optB88-vdW//rev-vdW-DF2 predicts that SiH3N(CH3)2 adsorbed on Ni/Si-terminated NiSi(111) precovered with 1.9 Me-amd per nm² (1.54 nm² cell, Me-amd: N,N'-dimethylacetamidinate) (remark: the search may have missed a lower arrangement of the layer; a rough estimate, and no saddle) has an energy to press the molecule through the layer, relative to the gas of 0.03 eV.
r²SCAN+rVV10//rev-vdW-DF2 gives adsorbed SiH3N(CH3)2 on the Si-terminated CoSi2(111) slab with a preadsorbed acac coverage of 3.4 nm⁻² (1.49 nm² cell, acac: acetylacetonate) (remark: the layer has a lower arrangement that the search missed; a rough estimate, and no saddle; the path's top lies elsewhere) an energy to press the molecule through the layer, relative to the gas of 0.60 eV.
optB88-vdW//rev-vdW-DF2 predicts that PtCl2(CO)2/PtSi(011) (b < a < c setting, Si-terminated) with 5.7 Cl/nm² preadsorbed (1.58 nm² cell) (remark: a rough estimate, and no saddle; the path's top lies elsewhere) has an energy to press the molecule through the layer, relative to the gas of 0.65 eV.
r²SCAN+rVV10//rev-vdW-DF2 gives SiH3N(CH3)2 adsorbed on Si-terminated C54-TiSi2(111) precovered with 3.9 (Cp) per nm² (1.82 nm² cell) (remark: the layer has a lower arrangement that the search missed; a rough estimate, and no saddle; the path's top lies elsewhere) an energy to press the molecule through the layer, relative to the gas of 1.28 eV.